First-principles data

Compound & Symmetry & experiment & Method & Result \\
\hline
Co2Si-type GeSr2 & - & - & r2SCAN & calculated density 4.08 g cm⁻³; formation energy ΔEcp relative to the most competing phases -59 meV/atom; E_coh per atom 3.14 eV atom⁻¹ \\
Mg2S3Zn & No. 9 & - & r2SCAN & calculated density 2.70 g cm⁻³; formation energy ΔEcp relative to the most competing phases 29 meV/atom; E_coh per atom 3.70 eV atom⁻¹ \\
rocksalt SbSn & No. 225 & density 6.94 g/cm³ (B1) & r2SCAN & calculated density 6.91 g cm⁻³; E_coh per atom 2.88 eV atom⁻¹; Fermi-level density of states 0.38 per eV per atom \\
O4SnV & No. 109 & - & r2SCAN+U & calculated density 5.90 g cm⁻³; formation energy ΔEcp relative to the most competing phases 40 meV/atom \\
Hf4KSe8 & No. 166 & - & r2SCAN & calculated density 5.72 g cm⁻³; formation energy ΔEcp relative to the most competing phases -10 meV/atom; E_coh per atom 5.16 eV atom⁻¹; Fermi-level density of states 0.33 per eV per atom \\
tetradymite-type Sb2Te2Se & R-3m & - & r2SCAN+rVV10 & calculated density 6.18 g cm⁻³; formation energy ΔEcp relative to the most competing phases -12 meV/atom; E_coh per atom 2.86 eV atom⁻¹ \\
HfSiO4 & I41/amd & density 7 g/cm³ (hafnon, zircon type) & r2SCAN & calculated density 6.97 g cm⁻³; formation energy ΔEcp relative to the most competing phases -41 meV/atom; E_coh per atom 7.19 eV atom⁻¹ \\
Ca2HgP3Pt7 & No. 119 & - & r2SCAN & calculated density 12.92 g cm⁻³; formation energy ΔEcp relative to the most competing phases 14 meV/atom; E_coh per atom 5.04 eV atom⁻¹; Fermi-level density of states 0.33 per eV per atom \\
Ca2P2Se6 & No. 14 & - & r2SCAN+rVV10 & calculated density 4.14 g cm⁻³; formation energy ΔEcp relative to the most competing phases -94 meV/atom; E_coh per atom 3.84 eV atom⁻¹ \\
rock-salt ScAs & Fm-3m & cohesive energy 945 kJ/mol, or 4.9 eV per atom (heats of formation) & r2SCAN+rVV10 & calculated density 4.90 g cm⁻³; formation energy ΔEcp relative to the most competing phases -405 meV/atom; E_coh per atom 5.25 eV atom⁻¹; Fermi-level density of states 0.11 per eV per atom \\
Ca3CdO4 & No. 59 & - & r2SCAN & calculated density 3.84 g cm⁻³; formation energy ΔEcp relative to the most competing phases 89 meV/atom; E_coh per atom 4.99 eV atom⁻¹ \\
LaNi3Ge2 & P63/mmc & - & r2SCAN & calculated density 7.88 g cm⁻³; formation energy ΔEcp relative to the most competing phases 11 meV/atom; E_coh per atom 4.85 eV atom⁻¹; Fermi-level density of states 0.58 per eV per atom \\
CaLaGa3S7 & P21 & - & r2SCAN+rVV10 & calculated density 3.59 g cm⁻³; formation energy ΔEcp relative to the most competing phases 22 meV/atom; E_coh per atom 4.56 eV atom⁻¹ \\
InS3Sc & No. 36 & - & r2SCAN & calculated density 3.53 g cm⁻³; formation energy ΔEcp relative to the most competing phases 45 meV/atom; E_coh per atom 4.48 eV atom⁻¹ \\
Hf3MgN4 & No. 221 & - & PBEsol & calculated density 11.47 g cm⁻³; formation energy ΔEcp relative to the most competing phases -17 meV/atom; Fermi-level density of states 0.15 per eV per atom \\
Sc11Nb3O24 & P1 & - & r2SCAN+rVV10 & calculated density 4.49 g cm⁻³; formation energy ΔEcp relative to the most competing phases 4 meV/atom; E_coh per atom 7.23 eV atom⁻¹ \\
FSY & No. 194 & density 3.93 g/cm³ (hexagonal β, 293 K, directly measured, not X-ray, direct density measurement) & r2SCAN+D4 & calculated density 3.95 g cm⁻³; formation energy ΔEcp relative to the most competing phases 53 meV/atom \\
Mo2O8ScTl & No. 164 & - & r2SCAN & calculated density 4.35 g cm⁻³; formation energy ΔEcp relative to the most competing phases 7 meV/atom; E_coh per atom 5.73 eV atom⁻¹ \\
AlHo2S & No. 166 & - & r2SCAN+rVV10 & calculated density 7.05 g cm⁻³; formation energy ΔEcp relative to the most competing phases 100 meV/atom; Fermi-level density of states 0.42 per eV per atom \\
Ca2Pt6Si & No. 12 & - & r2SCAN & calculated density 13.40 g cm⁻³; formation energy ΔEcp relative to the most competing phases 29 meV/atom; E_coh per atom 5.67 eV atom⁻¹; Fermi-level density of states 0.31 per eV per atom \\
HgPd6Te2 & No. 107 & - & r2SCAN+rVV10 & calculated density 10.78 g cm⁻³; formation energy ΔEcp relative to the most competing phases 22 meV/atom; E_coh per atom 3.87 eV atom⁻¹; Fermi-level density of states 0.58 per eV per atom \\
Zn2NI & Pnma & - & r2SCAN & calculated density 5.69 g cm⁻³; formation energy ΔEcp relative to the most competing phases -54 meV/atom; E_coh per atom 2.57 eV atom⁻¹ \\
S5SbSe & No. 1 & - & r2SCAN+rVV10 & calculated density 3.03 g cm⁻³; formation energy ΔEcp relative to the most competing phases 106 meV/atom; E_coh per atom 2.99 eV atom⁻¹ \\
CdNi6Y12 & No. 204 & - & r2SCAN & calculated density 5.54 g cm⁻³; formation energy ΔEcp relative to the most competing phases 1 meV/atom; E_coh per atom 4.42 eV atom⁻¹; Fermi-level density of states 1.02 per eV per atom \\